Calculated properties

Experimentally, TaB2 (P6/mmm) has a formation enthalpy of -50.2 kcal/mol. When TaB2 (P6/mmm) is calculated with PBEsol on r²SCAN geometries, the E_form is -0.71 eV atom⁻¹.
We ran HSE06 + Boltzmann transport with a constant mean free path on Rh3P2 (P-4m2) (r2SCAN structure) (remark: the same calculation in r2SCAN missed its lab check; the lattice has imaginary phonons at 295 K in one or more functionals) and found that its ordinary RH (B ∥ a, B → 0, 295 K) is 1.26 ×10⁻¹⁰ m³/C, its weak-field ordinary Hall constant at 295 K for a c-axis field (positive if hole-like) is -1.26 ×10⁻¹⁰ m³/C and its direction-averaged initial slope dρ_H/dB of the ordinary Hall resistivity at 295 K (negative if electron-like) is 0.420 ×10⁻¹⁰ m³/C.